## elementary step NH(ads) + O(ads) → OH(ads) + N(ads) on Ir(111)
RPBE//rev-vdW-DF2 results
transition-state energy relative to the separately adsorbed reactants: 1.55 eV

## rutile SnO2 (P42/mnm), Ti on Sn's site, in its lowest form at each charge
HSE results
remark: the supercell may bias an open shell's anisotropy; not checked against measurements
lowest principal value of the elastic dipole tensor for q = +1, EF = E_VBM (positive = expansive): -9.1 eV
elastic dipole tensor, middle principal component, q = +1, EF at VBM, positive if the defect expands the lattice: -6.2 eV
elastic dipole tensor, max. principal value (q = +1, EF at VBM, > 0 for expansion): 0.7 eV

## third transition state in the aqueous cleavage of the Si-N bond of Si(NH2)3-NHSiH3 (a cluster model of silicon nitride) by water (helped by ethylenediamine), 3 further explicit waters, etchant at 1 mol/L, associative path; at this point: H transfer
ωB97M-V/SMD//B3LYP-D4 results
Wiberg bond order (WBO) of the silicon–nitrogen bond to the leaving group: 0.67
IAO charge on the central Si atom: 1.70 e
q_IAO(leaving N): -1.17 e

## a-InGaZnO4 (low density, 5.24 g/cc), O atom (neighbours Ga at 1.82 Å (which has 4 O), In at 2.16 Å (5 O), In at 2.19 Å (6 O); 3.47 Å from the defect) at an O vacancy holding one H (charge +1; as H on metal; the missing O was bonded to 1 In, 1 Ga and 1 Zn; nearest metals In at 2.1 Å, Zn at 2.4 Å, Ga at 3.3 Å, In at 3.5 Å and Zn at 3.7 Å)
HSE06 ΔSCF on r2SCAN geometries results
remark: not checked against measurements; a learned potential made the glass; includes a lasting rearrangement of the glass; without the cell's charged background, about 0.2 eV higher per unit of positive charge
O 1s core-level binding energy shift relative to the O average in the defect-free film: -0.35 eV

## Cl-covered Si(100) at 10.2 Cl atoms/nm², starting from the clean p(2×2) buckled-dimer surface, reaction HCl(g) → Cl(surface) + 1/2 H2(g), 1.18 nm² cell
RPBE//r2SCAN+rVV10 results
remark: r2SCAN+rVV10 missed its lab check on metals; a rebuilt layer, which a real surface needn't reach
coverage-averaged reaction energy, 0 → this coverage: -0.97 eV

## reaction MoHCp(CO)* → MoH(Cp)* + CO* on Mo(110)
RPBE//rev-vdW-DF2 results
remark: only an estimate, as no saddle converged; further bonds break past the saddle; the top lies below the separated reactants or products
barrier height from the adsorbed reactant to the transition state: 0.85 eV

## gas-phase fragmentation of the FeF(CO)4⁻ anion to F⁻ and neutral Fe(CO)4
ωB97M-V//ωB97X-D3(BJ) results
remark: not checked against measurements; the double hybrid and the other functionals disagree; a ground state's spin is unsure
energy of dissociation at 0 K: 2.67 eV

## polar orthorhombic HfO2 (space group 29) with cation-site Gd at 6.25% and compensating O vacancies on 1.56% of the O sublattice, (001) film at +1% biaxial strain, one quasi-random Hf30Gd2O63 cell, single domain, axis 1 the long one and 3 along the polarization as counted from fluorite
r2SCAN+rVV10 results
piezoelectric tensor component e33 at fixed internal coordinates: 0.56 C/m2
e33, ionic part: -2.25 C/m2
clamped-ion elastic constant C33: 432 GPa

## monoclinic HfO2 (P21/c, #14), Ru in an interstitial position (Ru_i), net spin 1 μB at charge +3 and 2 μB at charge +2
HISS results
remark: a lower electronic state was found; the spin is unsure; the host also self-traps holes; such values missed their lab check
vertical emission energy for radiative hole capture at charge state +2: 0.74 eV
vertical optical ionization energy, hole to the valence band, initial charge state +3: 4.64 eV

## h-BN-like ZnO with 33.3% Sr substitution on the cation sublattice, layers constrained to be planar, stress-free, one quasi-random Zn32Sr16O48 cell
GGA-PBEsol results
remark: the same calculation in HSE06 missed its lab check
theoretical band-gap energy (counting any defect levels): 1.38 eV

## hydroxyl-terminated α-Al2O3(0001) at a bridging OH coverage of 15.3 nm⁻², N atom (in C4H13N2Si; bonded to 2 C and Si; accepting an H bond from O; one of 2 alike) of the adsorbed product of the step O-H* + SiH(NMe2)3 → O-SiH(NMe2)2* + HNMe2, coverage 0.73 per nm²
r2SCAN ΔSCF on r2SCAN+rVV10 geometries results
remark: its lab check passed, but had no case like this; the product may have lower forms
N 1s binding energy (referenced to the vacuum level of the adsorbate-free surface, calibrated to one measured line): 403.08 eV

## W(110) (clean surface), full inhibitor layer of benzotriazole (bound by benzotriazole → C6H5N3*), 1.48 nm² cell, 2.0 molecules per nm²
optB88-vdW//r2SCAN+rVV10 results
remark: r2SCAN+rVV10 missed its lab check on layers' densities and losses; sensitive to the site
average reaction energy per molecule: -5.03 eV
reaction energy for returning the most weakly bound molecule to the layer: -4.43 eV

## B substitution for Si at the Σ11 (113)[1-10] symmetric tilt GB in fluorite CoSi2, one solute atom per 0.94 nm²
RPBE results
remark: not checked against measurements; the fracture surfaces are metastable
Δ(2γ_int) per solute atom in the Rice-Wang model, solute at its most stable site on either fracture surface (negative = embrittling): 0.03 eV

## amorphous multicomponent oxide with In, Ga and Zn cations in a mole ratio of 1:1:4, Zn atom (neighbours O at 1.97, 1.99, 2.00 and 2.02 Å; nearest metal Zn at 2.80 Å; 4.6 Å from the defect) at an O vacancy (charge +1; the missing O was bonded to 1 Ga and 2 Zn; nearest metals Ga at 1.7 Å, Zn at 1.9 Å, Zn at 2.8 Å, Ga at 3.3 Å and Zn at 3.4 Å)
HSE06 on r2SCAN geometries results
remark: not checked against measurements; a learned potential made the glass; the isotropic part lacks core polarization; this form is never the stable one in HSE06
⁶⁷Zn isotropic hf coupling: 5.2 MHz
⁶⁷Zn hyperfine tensor eigenvalue closest to zero: 4.8 MHz
⁶⁷Zn HFC tensor principal value of intermediate magnitude: 4.9 MHz
⁶⁷Zn hyperfine coupling Azz (largest-magnitude principal value): 5.8 MHz

## amorphous SiO2 with 4.1×10¹⁴ OH/cm², reaction O-H* + MoCl5 → O-MoCl4* + HCl at a full inhibitor layer of dichlorodimethylsilane (bound by SiMe2Cl2 + H* → SiC2H6Cl* + HCl; 2.8 per nm²), less one molecule per cell,, 1.45 nm² cell
optB88-vdW//r2SCAN+rVV10 results
remark: not checked against measurements; one patch of a glass that a learned potential made; the slab has a lower form
transition-state energy referenced to the reactants at infinite separation: 0.08 eV
ΔE‡ (from the adsorbed state): 0.93 eV
ΔETS, inhibited minus uninhibited surface, each at its best site: 0.70 eV
reaction energy to the adsorbed products, relative to the separated reactants: -0.55 eV
overall energy change of reaction from isolated reactants to isolated products: -0.22 eV

## non-crystalline Ga-Zn oxide of metal composition Ga:Zn = 1:2, random atom, defect-free
LAK ΔSCF on r2SCAN geometries results
remark: not checked against measurements; a learned potential made the glass
shift in O 1s core-electron binding energy (ΔCEBE) from the O average of the film without defects, maximum of 16 sites: 0.55 eV
O 1s binding energy shift scatter (1σ, 16 sites): 0.38 eV
chemical shift of the O 1s binding energy with respect to its average in the defect-free film, averaged over the 3 O atoms bound to 2 Ga and 2 Zn: 0.23 eV
chemical shift of the O 1s binding energy with respect to its average in the defect-free film, averaged over the 4 O atoms bound to 1 Ga and 2 Zn: -0.46 eV
chemical shift of the O 1s binding energy with respect to its average in the defect-free film, averaged over the 5 O atoms bound to 1 Ga and 3 Zn: 0.31 eV
Zn 2p XPS binding-energy shift from the element's mean in the defect-free film (4-site average): 0.12 eV

## the reaction Ta(NH3)Br4* → Ta(NH3)Br3* + Br* on N-terminated ε-TaN(10-11)
harmonic transition-state theory on r2SCAN+rVV10//rev-vdW-DF2 results
remark: the same calculation in rev-vdW-DF2 missed its lab check on barriers
log10 kf(200 °C) in s⁻¹: 12.2
log10 kf(300 °C) in s⁻¹: 12.2
log10 kf(400 °C) in s⁻¹: 12.2
log10(k_rev/s⁻¹) at 300 °C, per site at unit coverages: -0.1

## polar Pca2₁ phase of HfO2 with 12.5 cat.% Ti, (111) film at -2% biaxial strain, one quasi-random Hf28Ti4O64 cell, single domain, axis 1 the long one and 3 along the polarization as counted from fluorite
r²SCAN results
remark: not checked against measurements
substrate-clamped piezoelectric constant d33,f in the out-of-plane direction: -3.14 pm/V

## aqueous conversion of [TiF3(OH)2]⁻ (trigonal bipyramidal, singlet) to [TiOF3(H2O)]⁻ (square pyramidal, singlet), balanced by liquid water
r2SCAN-D4/SMD//B3LYP-D4 with no outer waters results
remark: not checked against measurements
standard ΔG at 25 °C: 6.7 kJ/mol

## amorphous Ga-Zn oxide (Ga:Zn = 1:1), Ga atom (bonded to 4 O and 1 H; to 4 O without the defect; 1.83 Å from the defect) at an O vacancy holding one H (charge -1; as H on metal; the missing O was bonded to 3 Ga; nearest metals Ga at 1.8 Å, Ga at 1.9 Å, Ga at 2.3 Å, Zn at 3.1 Å and Zn at 3.2 Å)
LAK on r2SCAN geometries results
remark: such values missed their lab check; a learned potential made the glass; metals trap two of the electrons, and in HSE06 such forms are almost never as stable as charge +1; the sign means little, as η is near 1
⁷¹Ga NMR quadrupolar coupling parameter C_Q: -19.0 MHz

## an adlayer of C6H6 on Si-terminated tetragonal MoSi2(112), 1.65 nm² cell
RPBE//rev-vdW-DF2 results
remark: not checked against measurements
ΔE_ads per adsorbate (mean, 0.6 nm^-2, negative = exothermic): 0.29 eV
ΔE_ads per adsorbate (mean, 1.2 nm^-2, negative = exothermic): 0.34 eV
ΔE_ads per adsorbate (mean, 1.8 nm^-2, negative = exothermic): 0.54 eV

## Ta2O5 (amorphous), one He atom, at one cell's bottleneck, in a ring of 6 Ta and 6 O atoms, centred 1.83 Å from the nearest atom of the undisturbed glass, closest contact He to O 2.04 Å
transition-state theory on r2SCAN+rVV10 results
remark: not checked against measurements; a learned potential made the glass; uncertain by an order of magnitude or more; a real film may be far more permeable
base-10 logarithm of the gas permeability of that cell in mol/(m·s·Pa) at 25 °C in the dilute limit: -30.8
base-10 logarithm of the gas permeability of that cell in mol/(m·s·Pa) at 200 °C in the dilute limit: -24.4
base-10 logarithm of the gas permeability of that cell in mol/(m·s·Pa) at 400 °C in the dilute limit: -21.2

## gas-phase dissociation SeCl(NHMe) → SeCl + NHMe
ωB97M-V//ωB97X-D3(BJ) results
remark: not checked against measurements
bond strength (BDE, 0 K): 2.46 eV

## Al1 Ru1 (Pm-3m, #221), step along [011] on the Al-terminated (100) surface, unreconstructed, one layer high, from the vicinal (6 -1 1) surface with terraces 12.6 Å wide, lowest-energy edge termination in PBEsol at midway chemical potentials, whose least coordinated atom is Al with 6 neighbours, stoichiometric, for the Ru atom with 10 neighbours within 3.09 Å
GGA-PBEsol results
atomic shift from the bulk-truncated position perpendicular to the vicinal plane (positive toward the vacuum): -0.03 Å
average bond length change relative to bulk: -2.0 %
centre of gravity of the occupied d states referenced to the Fermi energy: -2.13 eV

## gas-phase reaction Zn(C2H5)Br → Zn(C2H5) + Br
r2SCAN+rVV10//PBE0-D3(BJ) results
remark: not checked against measurements
ΔHr(T = 298 K): 397.2 kJ/mol

## N1 Ta2 (P-31m, #162), F_i migration, in the fastest direction, within the (001) plane, under 1 bar each of HF and H2, as if the solution stayed dilute and no compound formed
r2SCAN+rVV10 + harmonic transition-state theory on rescaled r2SCAN geometries and vibrations results
remark: not checked against measurements; reaching this path from the most stable site may cost more
log10 P (permeability in atoms/m/s, T = 100 °C): -26.1
log10 P (permeability in atoms/m/s, T = 400 °C): -6.8
log10 P (permeability in atoms/m/s, T = 800 °C): 2.2

## reaction Ru(acac)2(CO)2* → Ru(acac)2(CO)* + CO* on Ru(0001) precovered with 5.7 NH per nm², 1.59 nm² cell, acac: acetylacetonate
harmonic transition-state theory on optB88-vdW//rev-vdW-DF2 results
remark: the same calculation in rev-vdW-DF2 missed its lab check on clean surfaces' barriers; any barrier to entering the layer is left out; may be too fast, as any rise to the separated fragments isn't counted
log10(sr) at 300 °C, with sr the reactive sticking coefficient without blocking by the layer: 0.0

## non-crystalline Ga-Zn oxide of metal composition Ga:Zn = 5:1, Ga atom (bonded to 4 O; 3.84 Å from the defect) at interstitial H (charge +1; as a hydroxyl; nearest metals Ga at 2.5 Å, Ga at 2.5 Å, Zn at 2.6 Å, Zn at 2.9 Å and Ga at 3.1 Å)
r²SCAN results
remark: such values missed their lab check; a learned potential made the glass
⁷¹Ga NMR quadrupolar coupling parameter C_Q: 28.8 MHz
EFG tensor asymmetry: 0.21

## orthorhombic Hf0.5Zr0.5O2(100) on amorphous SiO2, O vacancy (charge -2; 1.8 Å into the orthorhombic Hf0.5Zr0.5O2 from the interface; nearest its centre are Zr at 1.8 Å, Hf at 1.8 Å and Zr at 2.1 Å) in a stack
PBEsol on HSE06 geometries results
remark: atoms' shifts narrowly missed their lab check; one small model of the interface; the alloy is an ordered stand-in
initial-state shift in the 1s binding energy of one oxygen atom caused by the defect centered 2.8 Å away: -0.39 eV
initial-state shift in the 1s binding energy of one oxygen atom caused by the defect centered 2.9 Å away: -0.50 eV
initial-state O 1s core-electron binding energy shift (ΔCEBE) induced by the defect on one atom lying 3.0 Å from its centre, the lower in value of 2 classes at that radius: -0.47 eV
initial-state O 1s BE shift due to the defect for the atom with the higher of 2 distinct values 3.0 Å from its center: -0.40 eV
initial-state shift in the 1s binding energy of one oxygen atom caused by the defect centered 3.1 Å away: -0.29 eV
initial-state shift in the 4f binding energy of one hafnium atom caused by the defect centered 3.2 Å away: -0.42 eV

## Pt2 Si1 (I4/mmm, #139), substitutional Pt on the Si sublattice paired with a single Si vacancy
r²SCAN results
remark: not checked against measurements; a lower path may exist
migration volume along c: 7.4 Å3
attempt frequency ν* along the c axis (Vineyard): 31 THz
magnitude of the imaginary frequency at the saddle point along c: 1.8 THz

## Al (Fm-3m, #225), [010] step on the (100) surface, unreconstructed, one layer high
GGA-PBEsol results
remark: not checked against measurements; not converged with the slab's thickness or the k-mesh; not resolved from the numerical error
step interaction parameter A (E_int/L = A/w² for step length L and terrace width w): -125 meV Å

## the aqueous cleavage of the Si-O bond of SiH3-OSiH3 (a cluster model of hydrogen silsesquioxane) by water (helped by H3PO4), 3 further explicit waters, etchant at 1 mol/L, direct path with no adduct
ωB97M-V/SMD//B3LYP-D4 results
remark: this method missed its lab check
gas-phase electronic contribution to ΔG‡ at 25 °C: 42.2 kJ/mol
solvation part of ΔG_act (continuum model, T = 25 °C): -16.2 kJ/mol
ZPE correction to the activation free energy at 25 °C: 0.0 kJ/mol
thermal enthalpy component of the free energy barrier at 25 °C: -0.9 kJ/mol
contribution of the entropy of activation to ΔG‡ at 25 °C (−TΔS‡): 51.9 kJ/mol